Calculated properties

We ran SevenNet-0 (machine-learned potential) on Zr5Ni2Pt in P-4m2, tetragonal and found that its shear modulus (Hill average) is 20.26 GPa, its Young's modulus (Hill average) is 57.45 GPa, its elastic constant C11 is 151.6 GPa, its elastic constant C12 is 87.80 GPa, its elastic constant C13 is 89.69 GPa and its elastic constant C33 is 232.4 GPa.